DFT results

| Formula | Symmetry | Theory | Result |
|---|---|---|---|
| BiInNb₂Rh₂ | I-42d, No. 122 | HSE06 | computed energy gap 1.0 eV |
| AuN₂Te | P-1, No. 2 | r2SCAN+rVV10 shifted to the HSE06 gap | refractive index extrapolated to infinite wavelength 2.59; clamped-ion dielectric permittivity ε(∞) 6.71; 589 nm refractive index 3.17; double refraction at long wavelengths 0.896; birefringence (λ = 589 nm) 1.995; optical absorption edge at 1 μm⁻¹ (direct transitions only) 1.93 eV |
| Ba2ZnMoN4 | Pmmn | HSE06 | computed direct gap E_g^dir 2.10 eV; computed electronic band gap E_g with SOC included 2.11 eV |
| C₄OsSc₃ | Immm, No. 71 | r2SCAN | average interband dielectric loss factor ε″ over the 800–2500 nm band 9.3 |